## amorphous form of InGaZnO$_{4}$, O atom (bonded to 3 In and 1 Zn; 2.73 Å from the defect) at an O vacancy holding one H (charge +1; as H on metal; the missing O was bonded to 3 In and 1 Ga; nearest metals In at 2.1 Å, In at 2.2 Å, Ga at 2.3 Å, In at 2.3 Å and Ga at 3.3 Å)
r2SCAN meta-GGA results
remark: such values missed their lab check; a learned potential made the glass
C_Q(¹⁷O): 1.20 MHz
quadrupole asymmetry parameter η: 0.89